Within r²SCAN, orthorhombic Ti₂BN [Cmcm, #63] (shear strain of +2.25% between the [100] and [010] directions) is found to have a density of states within about 0.2 eV of the Fermi energy of 0.344 states/eV per atom, a strain energy of 2.225 meV atom⁻¹ and a shear stress of 3.268 GPa.
ScPtPd2 [P4/mmm] (at 10 GPa) was studied in WC+SOC, where its density of states within about 0.2 eV of the Fermi energy equals 0.721 states/eV per atom and its mean Fermi speed equals 3.602 10⁵ m/s.
AlB2-type BaGa₂ was studied in r2SCAN+SOC, where its density of states within about 0.2 eV of the Fermi energy equals 0.554 states/eV per atom and its mean Fermi speed equals 3.369 10⁵ m/s.
Within r2SCAN+SOC, orthorhombic YB₂ (yttrium diboride) [Cmcm, #63] is found to have a density of states within about 0.2 eV of the Fermi energy of 0.412 states/eV per atom.
hexagonal zirconium monoxide (shear strain of +5.4% between the [0001] and [11̄00] directions) was studied in HSE06, where its density of states within about 0.2 eV of the Fermi energy equals 0.018 states/eV per atom, its strain energy equals 16.77 meV atom⁻¹ and its shear stress equals 7.815 GPa.
Within r2SCAN+SOC, hexagonal VAuAl [P6₃/mmc, #194] (remark: not the ground state) is found to have a density of states within about 0.2 eV of the Fermi energy of 0.414 states/eV per atom, a highest spin magnetic moment among all atomic sites of 2.297 μ_B and a largest absolute orbital contribution to an atom's magnetic moment of 0.023 μ_B.
Within r2SCAN+D3(BJ), monoclinic ZrTiSe₂Te₂ [P2/m, #10] is found to have a density of states within about 0.2 eV of the Fermi energy of 0.216 states/eV per atom.
orthorhombic Pt₂CuLi [Pmmm, #47] was studied in LDA, where its density of states within about 0.2 eV of the Fermi energy equals 0.738 states/eV per atom and its mean Fermi speed equals 4.061 10⁵ m/s.
tetragonal Ti₄RuAg [P4/mmm, #123] was studied in GGA-PBEsol, where its density of states within about 0.2 eV of the Fermi energy equals 0.593 states/eV per atom, its isotropic shear modulus μ (Hill approximation) equals 74.22 GPa, its Young's modulus (Voigt–Reuss–Hill average) equals 190.5 GPa, its C11 equals 281.2 GPa, its C12 equals 77.24 GPa and its C13 equals 107.4 GPa.
SrMg5 [P6/mmm] (on the lattice of SrIn5) was studied in HSE06, where its density of states within about 0.2 eV of the Fermi energy equals 0.459 states/eV per atom.
tetragonal Mo₄CoP [I422, #97] was studied in HSE06, where its density of states within about 0.2 eV of the Fermi energy equals 0.576 states/eV per atom.
rhombohedral AuSn₂ [R3̄m, #166] (shear strain of +0.75% between the [112̄0] and [0001] directions) was studied in HSE06, where its density of states within about 0.2 eV of the Fermi energy equals 0.479 states/eV per atom and its mean Fermi speed equals 10.51 10⁵ m/s.